- AlCsP2Se2S5 in C2: r2SCAN + SOC spin splitting ΔE_VB 38 meV, CB spin splitting 0.00 meV, spin-splitting parameter α of the conduction band 0.18 eV Å
- Ti2ZnLa2O8 in P-4m2: r2SCAN + SOC spin splitting ΔE_VB 0.00 meV, CB spin splitting 0.00 meV